First-principles data

According to harmonic transition-state theory on r²SCAN+rVV10//rev-vdW-DF2, the reaction CHC(CF3)O* → CC(CF3)O* + H* on Ru(0001) (remark: the same calculation in rev-vdW-DF2 missed its lab check on barriers) has a lg(k<sub>fwd</sub>/s⁻¹) at 200 °C of 9.2, a lg(k<sub>fwd</sub>/s⁻¹) at 300 °C of 9.9, a lg(k<sub>fwd</sub>/s⁻¹) at 400 °C of 10.4 and a log10 k<sub>b</sub> (s⁻¹ per site, unit coverages) at 300 °C of 7.3.
According to harmonic transition-state theory on optB88-vdW//rev-vdW-DF2, the decomposition of surface-bound Mo(C<sub>2</sub>H<sub>5</sub>)F<sub>4</sub> to surface-bound Mo(C<sub>2</sub>H<sub>4</sub>)F<sub>4</sub> and hydrogen adatom on Mo(110) (remark: the same calculation in rev-vdW-DF2 missed its lab check on barriers) has a lg(k<sub>fwd</sub>/s⁻¹) at 200 °C of 8.0, a lg(k<sub>fwd</sub>/s⁻¹) at 300 °C of 8.9, a lg(k<sub>fwd</sub>/s⁻¹) at 400 °C of 9.5 and a log10 k<sub>b</sub> (s⁻¹ per site, unit coverages) at 300 °C of 2.0.